Computed values

| formula | symmetry | case | theory | ΔE vs. the undeformed cell [meV atom⁻¹] | uniaxial tensile stress (negative in compression) [GPa] |
|---|---|---|---|---|---|
| rhombohedral Al5In2P5Sb2 | R3m | uniaxial strain ε = -3% along [11-20] | PET-OMat-S (machine-learned potential) | 6.445 | -2.756 |